| Formula | Space group | System | Functional | Shortest Pd-Ag distance [Å] | Displacement of Pd off the lattice site [Å] |
|---|---|---|---|---|---|
| Ag | Fm-3m | pair of substitutional In and Pd atoms on the Ag sublattice, supercell of 108 sites, pair distance 5.04 Å, ideal sites 5.03 Å apart, 2 shared host neighbours | r2SCAN | 2.88 | 0.01 |